Crystal & Symmetry & Case & Functional & Remark & Result \\
\hline
Ge$_3$O$_4$ & - & (010) slab, approximately 12 Å thick & PBEsol & - & a-axis lattice constant 2.919 Å; unit cell dimension b 7.388 Å; mean nearest-neighbor separation 1.919 Å; thickness t measured between outermost atomic centres 11.11 Å \\
ScCl (scandium monochloride) & R-3m & free-standing 2D crystal, 1 layer thick & r2SCAN+D3(BJ) & - & calculated bandgap 0.00 eV \\
ZrCoZn$_4$ & Pmma & Cu$_{\mathrm{Co}}$ center, 25% Cu doping & r2SCAN+rVV10 & - & N(E) within ~0.4 eV of E$_F$ 0.446 states/eV per atom \\
V4Mo5 & C2/m & - & r2SCAN & - & a-axis lattice constant 9.328 Å; unit cell dimension b 4.312 Å; cell length c 7.995 Å; mass per unit volume 8.669 g/cm3; mean nearest-neighbor separation 2.640 Å; lattice parameter β (conventional cell) 125.5 ° \\
BaLaAu4 & I-4m2 & (100) surface, 4.2 Å film & HISS & - & N(E) within ~0.2 eV of E$_F$ 0.494 states/eV per atom \\
ordered GeSe$_{0.25}$Te$_{0.75}$ & Pm & Br$_{\mathrm{Se}}$ center, 1 in every 4 substituted & PBEsol & - & substitutional energy 0.43 eV \\
ordered SiS$_{0.5}$Se$_{1.5}$ & Cm & As$_{\mathrm{Se}}$ center (site 3 of 3), 1 in every 18 substituted & rVV10 & - & net μ$_{spin}$ per cell 1 Bohr magnetons; max. atomic spin moment m$_s$ 0.334 Bohr magnetons \\
LaMn$_2$SiN(100) slab & Cmcm & 3.8 Å thick & r2SCAN & not the ground state & calculated bandgap 0.00 eV \\